Simulation summary

Formula	Symmetry	System	Method	Remark	Result
diamond (carbon)	-	S_C-Be_C pair, minimum-energy configuration at every charge state	DFT (r2SCAN)	-	trace of the relaxation volume tensor for q = -1, EF at the VBM 11.5 Å³; defect relaxation volume in charge state -1 at EF = E_CBM 10.7 Å³; lower bound over defect orientations of the formation energy change per unit tensile biaxial strain in the (001) plane, charge -1, Fermi level at VBM -616 meV/%; (dE_f/dε_∥)_max over orientations, (001) biaxial strain, tension positive, q = -1, EF = E_VBM -559 meV/%; rate of change of the formation energy with uniaxial-stress tensile strain along [110], q = -1, Fermi energy at the valence band edge, lowest value over orientations -313 meV/%; maximum strain derivative of the defect formation energy over orientations, uniaxial tension along [110], charge state -1, Fermi level at the VBM -238 meV/%
4H-carborundum	P6₃mc	v_C-P_Si pair, carbon and silicon sites both quasi-cubic, net magnetic moments of 1 and 0 μB for charge states +2 and +1 respectively, charge state +1 in a metastable configuration	DD-r2SCAN	such values missed their lab check	vertical emission energy for radiative electron capture at charge state +2 1.88 eV; vertical optical ionization energy, electron to the conduction band, initial charge state +1 2.80 eV; photon energy of vertical emission on hole capture at charge +1, if radiative 0.70 eV; vertical excitation energy from the VBM to the defect level, initial charge state +2 1.62 eV
the aqueous cleavage of the Si-Si bond of Si(OH)3-Si(OH)3 (a cluster model of silicon) by F⁻	-	3 further explicit waters, etchant at 1 mol/L, associative path	LC-ωPBE-D3(BJ)/SMD//B3LYP-D4	this method missed its lab check	ΔGRC relative to isolated reactants (T = 25 °C) 6.8 kJ/mol; first transition-state free energy referenced to the reactants at infinite separation (silicon–fluorine bond formation, 25 °C) 35.7 kJ/mol; free-energy difference at 25 °C (first intermediate, an adduct, minus separated reactants) 29.8 kJ/mol; G_rel of the second TS (Si–Si bond rupture, 25 °C, zero at the isolated reactants) 92.3 kJ/mol; Gibbs free energy change at 25 °C from the separated reactants to the second intermediate, with the bond broken and a new group bonded to the central atom 70.7 kJ/mol; Gibbs energy ΔG of the post-reactive complex relative to the reactants at infinite separation (25 °C) -101.3 kJ/mol
a single O adatom on bare InP(110)	-	-	HSE06+D3(BJ)//r2SCAN+rVV10	not checked against measurements	adsorption energy relative to the free atom (negative = bound) -4.324 eV
SiH₄* dissociation to SiH₃* + H* on the (10-12) face of Si-terminated NbSi₂ carrying 3.9 N(CH₃)₂ per nm²	-	periodic surface cell of 1.53 square nanometres	harmonic transition-state theory on rev-vdW-DF2	this method missed its lab check on clean surfaces' barriers; the layer rearranges into a higher form than its reference, and a lower one may exist; any barrier to entering the layer is left out	base-10 logarithm of the reaction probability per incident gas molecule at 300 °C, if not blocked by the layer -0.7
amorphous InGaO_x (In/Ga = 3/1)	-	O atom (bonded to 4 In; 3.57 Å from the defect) at an O vacancy holding one H (charge +1; as H on metal; the missing O was bonded to 4 In; nearest metals In at 1.9 Å, In at 2.3 Å, In at 2.6 Å, In at 2.8 Å and In at 3.3 Å)	LAK on r2SCAN geometries	such values missed their lab check; a learned potential made the glass	nuclear quadrupole coupling constant C_Q of ¹⁷O -2.57 MHz
W(110) with half a monolayer of O adsorbed at three-fold hollows in a (2×1) pattern	-	surface W atom (bonded to 2 O and 10 W, and to C of the adsorbate; 1.1 Å below the adsorbate-free surface's top heavy atom) beside the adsorbed product of the step InMe3 → InMe2* + Me*, adsorbate coverage of 0.88 per nm²	r2SCAN+rVV10	the product may have lower forms	shortest W-O bond distance 2.05 Å; maximum W–O bond length 2.11 Å; lower end of the W–W bond-length range 2.64 Å; largest bond length d(W–W) 3.17 Å; tungsten–carbon bond distance to the adsorbate 2.47 Å
O vacancy near the SiO₂ interface on the polar faces of 4H-SiC (model 3)	-	1.1 Å into a-SiO₂ from interface 1 (a-SiO₂ on Si-face (0001) 4H-SiC), 2 Si neighbors	hybrid DFT (HSE06)	one site in one model; this method missed its lab check	Et − Ev (+2/0), 4H-SiC 0.66 eV; EC − E(+2/0) for 4H-SiC 2.48 eV; +2/0 trap level above the valence band edge of amorphous SiO₂ 3.21 eV; separation between the amorphous SiO₂ conduction-band edge and the +2/0 trap level, EC − Et 4.26 eV
amorphous In-Ga-Zn oxide (In:Ga:Zn = 4:1:1)	-	O atom (neighbours In at 2.12 Å (which has 6 O), In at 2.15 Å (4 O), In at 2.22 Å (6 O), In at 2.33 Å (5 O); 2.38 Å from the defect) at an O vacancy (charge 0; the missing O was bonded to 4 In; nearest metals In at 1.6 Å, In at 1.9 Å, In at 2.0 Å, In at 2.7 Å and In at 3.6 Å)	LAK on r2SCAN geometries	such values missed their lab check; a learned potential made the glass	nuclear quadrupole coupling constant C_Q of ¹⁷O 2.30 MHz; quadrupolar asymmetry 0.65
MoO2(acac)2 adsorbed on Mo(110) precovered with 4.6 NH per nm²	-	1.75 nm² cell, acac: acetylacetonate	r2SCAN+rVV10//rev-vdW-DF2	the same calculation in rev-vdW-DF2 missed its lab check on clean surfaces; an adsorbed state may be short-lived	change in E_ads with respect to the pristine surface (positive = less strongly bound) 0.52 eV
amorphous InGaO_x (In/Ga = 1/2)	-	O atom (bonded to 3 In at 2.04 to 2.16 Å), defect-free, melt-quenched sample 4	LAK on r2SCAN geometries	such values missed their lab check; a learned potential made the glass	nuclear quadrupole coupling constant C_Q of ¹⁷O 4.57 MHz
hydroxylated α-Al₂O₃ (1-102) with terminal and bridging OH densities of 4.1 and 4.1 nm⁻² respectively	-	reaction O-H* + HfCl4 → O-HfCl3* + HCl (first ligand exchange), 1.22 nm² simulation cell	RPBE//r2SCAN+rVV10	r2SCAN+rVV10 missed its lab check on barriers	TS energy vs. separated reactants 0.28 eV
(101)-oriented alpha-cristobalite SiO₂ with a silanol number of 4.9 OH/nm2 (all single silanols)	-	reaction O-H* + SiCl4 + MeNH2 → O-SiCl3* + MeNH2·HCl (first ligand exchange), computational cell spanning 1.63 nm^2	r2SCAN+rVV10	not checked against measurements	energy of co-adsorbing both molecules before reaction, negative if bound -1.37 eV; energy of the separated products relative to the separated reactants -0.93 eV; final-state energy with the by-product desorbed, referenced to the isolated reactants (best site found) -1.14 eV; reaction energy from isolated reactants to adsorbed products (before desorption) -2.52 eV; energy cost of releasing the product molecule from the surface into the gas phase 1.58 eV
gas-phase IrF₆···Ga(CH₃)₃ adduct formed prior to ligand exchange to Ir(CH₃)F₅ and Ga(CH₃)₂F	-	quartet spin state	ωB97M-V//ωB97X-D3(BJ)	not checked against measurements; strong spin-orbit coupling is left out	enthalpy at 298 K with respect to the infinitely separated reactants -179.6 kJ/mol
amorphous InZnO_x (In/Zn = 1/5)	-	Zn atom (bonded to 4 O; 3.63 Å from the defect) at interstitial H (charge -1; as H on metal; nearest metals Zn at 1.6 Å, Zn at 1.7 Å, Zn at 2.4 Å, Zn at 2.5 Å and In at 3.1 Å)	LAK on r2SCAN geometries	such values missed their lab check; a learned potential made the glass; usually not the lowest form at this charge	⁶⁷Zn NQCC (C_Q) -17.1 MHz
amorphous In2O3	-	In atom (bonded to 6 O at 2.06 to 2.44 Å) (the higher in coupling of 2 such), defect-free, quenched sample 6	LAK on r2SCAN geometries	such values missed their lab check, which had only other elements; a learned potential made the glass	C_Q (e²qQ/h) of ¹¹⁵In 176 MHz
(001) face of bare monoclinic HfO₂	-	ordered monolayer of the carboxylic acid C13H23F3O2 (R-COOH → RCOO* + H*, R = 12,12,12-trifluorododecyl, H* on a surface anion)	r2SCAN+rVV10 on rev-vdW-DF2 geometries	this kind of calculation missed its lab check; at one density or more, includes a rearrangement of the surface	grafting density σ with the lower energy per molecule (tested at 2.53 and 3.79) 2.53 molecules/nm²
diffusion of the pair of substitutional Mn and a vacancy on Ni sites along the Σ3 (111)[1-10] symmetric tilt grain boundary in CsCl-type NiAl	-	-	RPBE	not checked against measurements; a path might leave an antisite behind; a lower path may exist	Em along [1-10] 1.89 eV; Em along [11-2] 1.89 eV; migration barrier along the easiest direction, referenced to bulk -0.51 eV; migration barrier in the easiest direction minus the bulk's, plus the segregation energy -0.90 eV
β-Si₃N₄(0001) with 6.0 NH₂/nm² and 6.0 NH/nm²	-	band of the antisymmetric Si-C stretch of CH3 bonded to Si (mixed with the rock of CH3 bonded to Si; 2 modes per cell) at the reacting site after the step N-H* + SiMe3Cl → N-SiMe3* + HCl, slab model with a cell area of 1.5 nm²	DFT-PBEsol	such values missed their lab check in r2SCAN+rVV10; the product may have lower forms; less sure, as it couples to atoms that were held	intensity-weighted harmonic frequency ΣI_iω_i/ΣI_i 677 1/cm
InGaZnO₄ (amorphous, low density, 4.75 g/cm³)	-	O atom (bonded to 2 In and 1 Ga; to 3 In and 1 Ga without the defect; 2.39 Å from the defect) at interstitial H (charge -1; as a hydroxyl; nearest metals In at 2.5 Å, Zn at 2.7 Å, Zn at 2.7 Å, In at 3.6 Å and Ga at 3.6 Å)	DFT (r2SCAN)	such values missed their lab check; a learned potential made the glass; metals trap two of the electrons, and in HSE06 such forms are almost never as stable as charge +1; the sign means little, as η is near 1	nuclear quadrupole coupling constant C_Q of ¹⁷O -3.38 MHz; quadrupolar asymmetry 0.90
amorphous InZnO_x (In/Zn = 1/1)	-	O atom (neighbours Zn at 1.93 Å (which has 4 O), In at 2.06 Å (5 O), In at 2.19 Å (6 O), In at 2.52 Å (5 O)), defect-free quenched model 6 in its rearranged, lower-energy state, convolved with a 1 eV broadening function, energy axis calibrated on the observed ZnO peak	r2SCAN with half a core hole	not checked against measurements; a learned potential made the glass	cross section at the 1st of 3 maxima in the O K-edge NEXAFS spectrum 0.97 Mb; absolute height of the 2nd of 3 peaks in the oxygen K-edge absorption spectrum 0.73 Mb; O K-edge XANES intensity at the top of peak 3 of 3 (as a cross section) 0.41 Mb
TiN (titanium(III) nitride)	Fm-3m	type A step edge (close-packed, square-microfaceted) on the titanium-terminated (111) face, single-layer unreconstructed step on the (113) vicinal, terrace width 4.3 Å, second most stable termination in PBEsol at mid-range chemical potentials, lowest-CN site Ti (CN = 3), ΔN_N = +0.33 per period relative to the stoichiometric crystal and terraces, Ti site with CN 3 (cutoff 2.53 Å)	DFT-PBEsol	-	z − z_bulk (z along the outward normal of the vicinal surface) -0.19 Å; average change from bulk in the lengths of bonds to neighboring atoms -6.1 %; centre of gravity of the occupied d states referenced to the Fermi energy -2.73 eV
wurtzite ZnO with Zr on 4.17% of the cation sites and compensating vacancies on 4.17% of the cation sites	-	stress-free, one quasi-random Zn44Zr2O48 cell	hybrid DFT (HSE06)	the same calculation in r2SCAN+rVV10 missed its lab check	high-frequency dielectric constant perpendicular to the c axis 3.68; ion-clamped dielectric constant parallel to c 3.74
ZrSiO₄ (zirconium(IV) silicate)	I4₁/amd	F_O-Al_Si pair, minimum-energy configuration at every charge state	DFT (r2SCAN)	not checked against measurements	relaxation volume ΔV_rel of the 0 charge state 4.2 Å³; biaxial strain coefficient of the formation energy, (001) plane, tensile strain positive, charge state q = 0 -27 meV/%; minimum ∂E_form/∂ε over orientations, uniaxial tension along [100] with lateral relaxation, charge state 0 -40 meV/%; maximum ∂E_form/∂ε over orientations, uniaxial tension along [100] with lateral relaxation, charge state 0 14 meV/%
gaseous InMe(dmp)	-	name: (3-dimethylaminopropyl)(methyl)indium	G0W0@ωB97X-D3(BJ)//ωB97X-D3(BJ)	not checked against measurements	vertical ionization energy from occupied level 13 (counted from the HOMO, degenerate levels as one) 15.1 eV; vertical ionization energy from occupied level 14 (counted from the HOMO, degenerate levels as one) 16.0 eV; vertical ionization energy from occupied level 15 (counted from the HOMO, degenerate levels as one) 16.8 eV; vertical ionization energy from occupied level 16 (counted from the HOMO, degenerate levels as one) 18.8 eV; vertical ionization energy from occupied level 17 (counted from the HOMO, degenerate levels as one) 20.4 eV; vertical ionization energy from occupied level 18 (counted from the HOMO, degenerate levels as one) 20.8 eV
Ni2Al3	P-3m1	interstitial I, most stable site, I takes a site of Al and pushes that atom out, I next to 6 Ni and 6 Al, host Al displaced off the lattice sites	DFT (r2SCAN)	rough, from a coarse k-mesh	Ω_rel 19.1 Å³
Ir (iridium)	Fm-3m	substitutional-interstitial Mn-N pair (Mn on the Ir site), 108 atoms in the defect-free supercell	RPBE on rescaled r2SCAN geometries	not checked against measurements; the functionals find different magnetic states	Eb of the most stable configuration found (Eb > 0 for attraction) 0.609 eV
c-BN:O (F-43m) with O_N on 1.56% of N sites, 1.3×10²¹ cm⁻³	-	periodically repeated neutral dopants, lattice constants fixed at the undoped r2SCAN values, no SOC	LAK on r2SCAN geometries	the same calculation in HSE06 missed its lab check	theoretical band gap change of the undoped host at the same electron concentration in a jellium background -0.022 eV; optical mass m_opt with the donors replaced by host atoms and jellium at the same free-electron count 0.425 m_e; intraband plasma frequency of the pure host at equal electron doping with a homogeneous neutralizing background 2.08 eV
excess argon atom in a-W₂N	-	in one cell, at the most stable site, with nearby atoms N 2.49, W 2.51, N 2.59, N 2.75, N 2.85, N 2.87, W 2.94, W 3.10, W 3.12, W 3.14 Å away, without zero-point energy	DFT (r2SCAN)	not checked against measurements; a cell of the glass isn't fully settled; a most stable site has a host atom moved to another place, and a lower one may have been missed; a learned potential made the glass	ΔE_sol,min per atom (Ar gas reference) 3.94 eV
SiHCl₃/Si-terminated Mo₃Si(110) with an Br precoverage of 7.4 nm⁻²	-	periodic surface cell of 1.35 square nanometres	optB88-vdW//rev-vdW-DF2	the same calculation in rev-vdW-DF2 missed its lab check on clean surfaces	Ead (negative = bound) -0.44 eV
Re (rhenium)	P6₃/mmc	(0001)[1-100] shear loading, all other σij = 0	DFT-PBEsol	not checked against measurements; in r2SCAN the structure is unstable, or nearly so, even before it's strained; earlier instabilities weren't tested	critical engineering shear strain at the stress peak 8.3 %
RhSi (rhodium monosilicide)	Pnma	cadmium impurity atoms dissolved, Δμi ≤ 0 and vacancy E_f ≥ 0 as the only bounds on the rich limits, no limits from other compounds	RPBE on r2SCAN geometries	not checked against measurements	equilibrium Ea for interstitial diffusion from the ground-state site, Rh-rich 4.51 eV; equilibrium Ea for interstitial diffusion from the ground-state site, Si-rich 4.36 eV